{"compound": "(111)-oriented cuprite-type Ag2O surface", "system": "d_slab = 10.9 Å", "method": "HSE", "electron affinity (EA) [eV]": 4.23}
{"compound": "HfZrC2", "space_group": "P4/mmm", "method": "GGA-PBE", "lattice constant a [angstrom]": 3.309, "c [angstrom]": 4.678, "density ρ [g/cc]": 9.525, "average nearest-neighbor distance [angstrom]": 2.339, "smallest interatomic separation [angstrom]": 2.339}
{"compound": "(001)-oriented CoB surface", "space_group": "Pnma, #62", "system": "d_slab = 7.8 Å", "method": "GGA-PBEsol", "electronic density of states near the Fermi level (within about 0.2 eV) [states/eV per atom]": 0.733}
{"compound": "MnZnS2", "space_group": "P4/mmm", "method": "DFT-LDA", "net magnetization [μB/atom]": 1.01}
{"compound": "(010)-oriented TiPtSi surface", "space_group": "Pnma, #62", "system": "d_slab = 7.6 Å", "method": "GGA-PBE", "specific surface energy [J/m2]": 2.24}
{"compound": "WSiC2", "space_group": "R3m, #160", "method": "GGA-PBEsol", "lattice constant a [angstrom]": 3.088, "c [angstrom]": 16.76}
{"compound": "Bi4Sb2Te9", "space_group": "C2/m, #12", "method": "HSE06@PBE", "calculated E_gap [eV]": 0.38}
{"compound": "Ge2Sc2Se5", "space_group": "P-3m1", "system": "sheet, 1 layer", "method": "rev-vdW-DF2", "electron affinity (EA) [eV]": 5.09}